r2SCAN with the gap of HSE06, with independent particles run on Au2Ta4O11 (space group #9) finished: thin-film extinction coefficient (k) at λ = 633 nm = 0.00, refractive index n of the film at 633 nm = 2.44
r2SCAN with the gap of HSE06, with independent particles run on Ba3Mo2O9 (space group #167) finished: thin-film extinction coefficient (k) at λ = 633 nm = 0.00, refractive index n of the film at 633 nm = 2.17